First-principles data

According to r2SCAN+rVV10//rev-vdW-DF2, the reaction SiH2N(CH3)2* → SiHN(CH3)2* + H* on Si-terminated C54-TiSi2(111) (remark: the same calculation in rev-vdW-DF2 missed its lab check) has an activation barrier from the adsorbed reactant of 0.70 eV.

According to rev-vdW-DF2, the reaction Al(acac)I2* → AlI2* + acac* on Al/Sc-terminated Al3Sc(111) (acac: acetylacetonate) (remark: this method missed its lab check) has an activation barrier from the adsorbed reactant of 0.70 eV and an energy of the transition state relative to the gas-phase reactant of -1.63 eV.